DFT results

CsNa8B21O36 [I-4, tetragonal], Be_B, crystallographic site 2c, frac. coords. [0, 0.5, 0.25] | r²SCAN with HSE06 band edges (remark: further charges may be stable) | unpaired electron number in the q = 0 state: 1 | unpaired electron number in the q = -1 state: 0.00
dibarium silicide (Ba2Si) [Pnma, orthorhombic], Y_Ba, 4c position, (x, y, z) = (0.15, 0.25, 0.58), growth chemical potentials minimizing the defect's E_form | r²SCAN with HSE06 band edges (remark: further charges may be stable) | E_f(q = +1, EF = E_VBM): -0.16 eV | E_f(q = 0, EF = E_VBM): 0.14 eV
α-quartz silicon dioxide, nearest-neighbor As_Si–Zr_Si pair | HSE06 (remark: the host may rearrange around As_Si–Zr_Si(-1)) | trap level Et − Ev (-1/+1): 4.02 eV | trap depth Ec − Et (-1/+1): 3.76 eV
Mg8ZnN6 [P6_3/mcm, hexagonal] | r2SCAN | cell volume per atom: 12.4 Å³/atom
Co3Cr4(PO4)6 [P-1], (001) surface, ending in O over Cr, O and P, from the bulk band edges | r²SCAN+U | EA: 3.95 eV
Sc9Te2 [Cmc21], (010) surface, ending in 2 Sc (out of 3 Sc) over Sc, 2 Te, Sc, 3 Sc, Sc, Sc, 3 Sc, 3 Sc, Sc, Sc and 3 Sc | r2SCAN | work function φ: 3.25 eV
ordered GeI0.5Br1.5 [C2/m, monoclinic] | HSE06 | theoretical monolayer bandgap Eg: 2.94 eV
CaFe4O6 [Cmcm, orthorhombic] | r²SCAN+U | net magnetization: 0.00 μB per atom
Na14Mn2O9(0001) surface [P-3, trigonal], outermost layer 3 Na, subsurface 3 O | r²SCAN+U | vertical relaxation of surface sodium (negative towards the centre of the slab): 0.01 angstrom
Sr5Nb5O17(100) surface [Pnnm, orthorhombic], outermost layer O (out of 5 O), subsurface 4 O (out of 5 O) and O | r2SCAN | surface energy: 1.26 J/m^2
KIO4 [I41/a], Nd on K's site | r²SCAN with HSE06 band edges (remark: further charges may be stable) | N_unpaired (excluding 4f, q = +2): 0.00 | N_unpaired (excluding 4f, q = +1): 1
BaBiBS4 [C2/m, monoclinic], La_Ba | r²SCAN with HSE06 band edges (remark: further charges may be stable) | emission FWHM at 300 K for electron capture in charge state +2: 0.39 eV
SrP3 [C2/m, monoclinic], O_P, 8j site at (0.15, 0.25, 0.99), most favorable growth conditions for the defect | r²SCAN with HSE06 band edges (remark: further charges may be stable) | E_f(q = +1, EF = E_VBM): 2.41 eV | E_f(q = 0, EF = E_VBM): 2.65 eV | E_f(q = -1, EF = E_VBM): 2.79 eV
Na2Mn(SO4)2(11-1) surface [C2/c, monoclinic], outermost layer a half-occupied layer of O, subsurface MnO3 | r²SCAN+U | vertical relaxation of surface oxygen (negative towards the centre of the slab): -0.12 angstrom
BaGe7P12(10-11) surface [R-3, rhombohedral], outermost layer Ge, subsurface P, from the bulk band edges | HSE06 | EA: 3.85 eV
tetragonal STO(101) surface, outermost layer a half-occupied layer of SrO3, subsurface Ti, SrO3 and Ti, from the bulk band edges | r2SCAN | EA: 3.86 eV; vs experimental value: SrTiO3 (perovskite, Pm-3m): electron affinity = 4.1 eV
selenium monosulfide (SeS) [Fddd, orthorhombic], (133) facet, outermost layer SeS, subsurface SeS and SeS, from the bulk band edges | r²SCAN+rVV10 | EA: 3.94 eV
SnGeTe2 [Pnma], (001) surface, ending in Sn over Te | r²SCAN+rVV10 | vertical relaxation of surface tin (negative towards the centre of the slab): -0.17 angstrom
Heusler LuNi2Sn(111) surface, outermost layer Lu, subsurface Ni and, on the other side, outermost layer Ni, subsurface Sn | r2SCAN | mean surface energy γ: 1.50 J/m^2 | mean surface stress (fxx + fyy)/2 (tension positive): 4.1 N/m
CsTbZnSe3 [Cmcm, orthorhombic], N_Se, 4c position, (x, y, z) = (0, 0.95, 0.25), growth chemical potentials minimizing the defect's E_form | r²SCAN+rVV10 with HSE06 band edges (remark: further charges may be stable) | E_f(q = +1, EF = E_VBM): 2.79 eV | E_f(q = 0, EF = E_VBM): 2.30 eV | E_f(q = -1, EF = E_VBM): 2.75 eV
inverse spinel magnesium ferrite(001) surface [Imma, orthorhombic], outermost layer a half-occupied layer of Fe2O4, subsurface Fe | r²SCAN+U | surface energy: 1.39 J/m^2
Ta5Sb4(310) surface [I4/m, tetragonal], outermost layer Sb (out of TaSb), subsurface Ta, Sb, Ta (out of TaSb) and Ta | r2SCAN | work function φ: 4.56 eV
lithium dysprosium tetraphosphate (LiDyP4O12) [C2/c, monoclinic], (110) facet, outermost layer a half-occupied layer of P2O4, subsurface O | r2SCAN (remark: 4f levels left out) | height of occupied surface states above the valence-band maximum (VBM): 1.18 eV | E_CBM − ESS (lowest unoccupied surface state): 0.24 eV | mean tensile surface stress (τ11 + τ22)/2: 1.4 N/m
AgMo6S8 [R-3], (01-12) surface, ending in S over S and Mo | r2SCAN | mean tensile surface stress (τ11 + τ22)/2: -0.6 N/m